| Formula | Space group | Theory | Computed minimum direct band gap [eV] |
|---|---|---|---|
| K2InTiBr6 | P-1 | HSE | 2.36 |